Simulation summary

Compound	Symmetry	System	Method	Computed E_g [eV]
(110)-oriented BaIrIn2 surface	Cmcm	film thickness 12.3 Å	DFT (r2SCAN)	0.0
La6In2N	-	(111) film, about 12 Å thick (on the ordered crystal's own axes), with Fe for the outermost In	vdW-DF	0.0
(110)-oriented Y2CuO4 surface	Cmce	film thickness 4.9 Å	HISS	0.0
LiMn2Rh3	P4/mmm	-	v2-sregTM	0.0